DFT results

## ordered LiMg0.25Zn0.75As (P-43m)
MN12-L results
hole effective mass (harmonic mean over directions): 0.215 m0

## pyrochlore Sc2Si2O7 (Fd-3m), -2% biaxial strain in the (111) plane
r²SCAN results
remark: without LO-TO splitting
highest optical phonon frequency at Γ: 931 cm⁻¹

## HfSnS4 (C2/m)
r²SCAN results
remark: doubtful: it includes the strain energy of another functional's geometry
E_form: -1.1 eV per atom

## Si2CSn (Fmm2)
MS1 results
E_form: 0.4 eV per atom